Calculated properties

Formula, Space group, Case, Theory, Remark, Specific surface energy [J m-2], experiment
fluorite CeO2, -, "(111) facet, slab thickness = 9.5 Å", DFT-PBEsol, doubtful: it includes the strain energy of another functional's geometry, 0.87, "CeO2 (Fm-3m): mean surface energy 0.86 J/m² (surface enthalpy, hydrated surface, averaged over facets, calorimetry on nanoparticles)"
L12 ZnPt3, Pm-3m, "(111) surface, 9.1 Å film", DFT-PBE, -, 1.38, -
Co2InSb, P21, "(100) surface, 14.8 Å film", PET-OMat-S (machine-learned potential), -, 0.95, -
AgCoO2, No. 166, "(11-20) facet, slab thickness = 4.3 Å", DFT (LDA), doubtful: it includes the strain energy of another functional's geometry, 1.85, -
BaSi2, No. 191, "(11-20) facet, slab thickness = 8.1 Å", DFT-PBE, doubtful: it includes the strain energy of another functional's geometry, 0.27, -
Ga, No. 64, "(010) facet, slab thickness = 7.6 Å", PET-OMat-S (machine-learned potential), -, 0.67, Ga (Cmce): mean surface energy 0.77 J/m² (293 K)
Mg2SnO4, No. 55, "(010) facet, slab thickness = 14.7 Å", PET-OMat-S (machine-learned potential), -, 0.91, -
matlockite-type SrFBr, -, "(100) facet, slab thickness = 10.4 Å", rVV10, doubtful: it includes the strain energy of another functional's geometry, 0.63, -
AgNiSn2, P-3m1, "(10-10) surface, 10.8 Å film", WC, doubtful: it includes the strain energy of another functional's geometry, 0.98, -
alpha-Ti2O3, -, "(0001) facet, slab thickness = 4.6 Å", DFT-PBEsol, -, 1.30, -
LiAg2Br3, No. 65, "(100) facet, slab thickness = 8.4 Å", DFT-PBE, doubtful: it includes the strain energy of another functional's geometry, 0.06, -
Sn2GeSeTe2, P3m1, "(11-20) surface, 8.5 Å film", WC, doubtful: it includes the strain energy of another functional's geometry, 0.35, -
alpha-WSi2, -, "(100) facet, slab thickness = 4.8 Å", PET-OMat-S (machine-learned potential), -, 2.54, -
NiCu, No. 187, "(11-20) facet, slab thickness = 8.6 Å", MEAM (force field), -, 1.61, -
CoFe, No. 221, "(110) facet, slab thickness = 5.9 Å", DFT-PBE, doubtful: it includes the strain energy of another functional's geometry, 2.90, -
CoAs, Pnma, "(010) surface, 3.5 Å film", DFT-PBE, -, 0.60, -
AgCu2Sn, Ama2, "(100) surface, 4.4 Å film", DFT-PBE, -, 0.74, -
BaHgO2, No. 166, "(11-20) facet, slab thickness = 8.4 Å", SevenNet-l3i5 (machine-learned potential), -, 0.34, -
Al2GaNP2, No. 156, "(11-20) facet, slab thickness = 3.6 Å", DFT-PBE, doubtful: it includes the strain energy of another functional's geometry, 0.46, -
CsC8, No. 191, "(10-10) facet, slab thickness = 17.2 Å", PET-OMat-S (machine-learned potential), -, 2.31, -
LaLuS3, No. 11, "(100) facet, slab thickness = 20.6 Å", DFT-PBE, -, 0.58, -
Si2CGe, No. 156, "(11-20) facet, slab thickness = 3.5 Å", optB88-vdW, doubtful: it includes the strain energy of another functional's geometry, 0.89, -
ordered Cd0.6Zn0.4S, No. 8, "(010) facet, slab thickness = 8.1 Å", PET-OMAD-S (machine-learned potential), -, 0.42, -
Pb2CGe, No. 186, "(10-10) facet, slab thickness = 3.6 Å", DFT-PBEsol, doubtful: it includes the strain energy of another functional's geometry, 0.46, -